An O atom (bonded to 1 In, 2 Ga and 1 Zn; 2.65 Å from the defect) at an O vacancy holding two H (charge +2; as one H on metal and a hydroxyl; the missing O was bonded to 3 In and 1 Zn; nearest metals Zn at 1.7 Å, In at 2.2 Å, In at 2.3 Å, In at 2.5 Å and Zn at 3.0 Å) in amorphous InGaZnO4 was studied in LAK on r2SCAN geometries (remark: such values missed their lab check; a learned potential made the glass), where its quadrupole coupling C_Q of ¹⁷O equals 1.27 MHz.
Within ωB97M-V//r2SCAN+rVV10, atomic O adsorbed on amorphous SiO2 with 4.1 OH per nm² (coverage 0.69 per nm²) (remark: the same calculation in r2SCAN+rVV10 missed its lab check; distant slab atoms move, so it may depend on the cell's size; one small patch, and a learned potential made the glass; the surface is metastable, as it has a lower form; a bond of the surface opens) is found to have an adsorption energy (negative if bound) of -1.74 eV and an adsorption energy (against half a free O2 molecule) of 0.94 eV.
Within r2SCAN+rVV10, the reaction O-H* + Ta(NtBu)(NEt2)3 → O-Ta(NtBu)(NEt2)2* + HNEt2 (first ligand exchange) on hydroxylated m-HfO2(-111) with 2.3 terminal and 2.3 bridging OH groups per nm² (surface supercell of 1.31 nm²) (remark: this method missed its lab check on barriers) is found to have an activation barrier (from the adsorbed state) of 0.26 eV, a transition-state energy (relative to the separated reactants) of -1.65 eV, a reverse barrier (from the adsorbed products) of 0.21 eV and an overall barrier (largest rise from any state to a later one, desorption included) of 1.28 eV.
SiMe3(OH) adsorbed on bare Si(100), with buckled dimers (p(2×2)) (adsorbed as the whole molecule, 0.85 per square nanometre) was studied in ωB97M-V//r2SCAN+rVV10 (remark: the same calculation in r2SCAN+rVV10 missed its lab check; at best metastable, as a reacted form is lower in r2SCAN+rVV10), where its adsorption energy (negative if bound) equals -1.51 eV.
(1,3-cyclohexadiene)(p-cymene)ruthenium adsorbed on a full inhibitor layer of (dimethylamino)trimethylsilane (bound by SiMe3(NMe2) → SiC5H14N* + ½ H2; 1.9 per nm²), less one molecule per cell, on clean Ru(0001) (at a gas pressure of 10 Pa, in a 1.57 nm² simulation cell) was studied in transition-state theory on r2SCAN+rVV10 (remark: not checked against measurements; with estimated vibrations), where its log10 of the equilibrium fractional coverage by the intact molecule, ignoring reactions (250 °C) equals 0.0.